Simulation summary

| crystal | space group | case | functional | remark | result |
|---|---|---|---|---|---|
| Ta2NbFe9 | R-3m | - | BEEF-vdW | - | density of states within about 0.4 eV of the Fermi energy 1.081 states/eV per atom; DOS spin polarization near E_F -12.66 %; largest single-site spin moment (m_max) 2.059 μB |
| Ga6N5Sb | Pm | neutral nitrogen-on-gallium antisite (site 1 of 6), 24 atoms/cell | DFT-r2SCAN | - | density of states within about 0.4 eV of the Fermi energy 0.107 states/eV per atom |
| Sc2TiGa9 | P4/mmm | - | DFT-PBEsol | - | density of states within about 0.4 eV of the Fermi energy 0.401 states/eV per atom |
| TaW3Mo2N6 | Cm | neutral tantalum-on-tungsten antisite (site 3 of 3), 36 atoms/cell | r²SCAN+SOC | - | density of states within about 0.4 eV of the Fermi energy 0.460 states/eV per atom |
| KLaTa2O6 | Fm-3m | calcium dopant on a potassium site, sublattice concentration 1/4 | mBEEF | - | density of states within about 0.4 eV of the Fermi energy 0.300 states/eV per atom |
| V2GaC MAX phase | - | - | WC | - | density of states within about 0.4 eV of the Fermi energy 0.577 states/eV per atom |
| TaCo2Al | Fm-3m | As substituting for Al, 1 in 8 | DFT-r2SCAN | - | density of states within about 0.4 eV of the Fermi energy 0.150 states/eV per atom; DOS spin polarization near E_F 96.09 %; net magnetic moment of the simulation cell (spin only) 18 μB; largest single-site spin moment (m_max) 1.266 μB |
| Hf2Sb | I4/mmm | Bi substituting for Sb, 1 in 16 | optB88-vdW | - | density of states within about 0.4 eV of the Fermi energy 0.700 states/eV per atom |
| manganese diboride | P6/mmm | nitrogen dopant on a boron site, sublattice concentration 1/16 | DFT-HSE06 | - | density of states within about 0.4 eV of the Fermi energy 0.109 states/eV per atom; net magnetic moment of the simulation cell (spin only) 0.000 μB; largest single-site spin moment (m_max) 3.315 μB |
| PdNi2S4 | I41/amd | neutral nickel-on-palladium antisite, 28 atoms/cell | DFT (LDA) | - | density of states within about 0.4 eV of the Fermi energy 0.599 states/eV per atom |
| Sc2HfRh9 | P4/mmm | zirconium dopant on a scandium site, sublattice concentration 1/8 | DFT-PBEsol | - | density of states within about 0.4 eV of the Fermi energy 0.937 states/eV per atom |
| CeNiAl3Si | Cm | - | DFT-PBEsol | doubtful: the average over energy may be far from the value at the Fermi level itself, and can even change the other way | density of states within about 0.4 eV of the Fermi energy 1.266 states/eV per atom |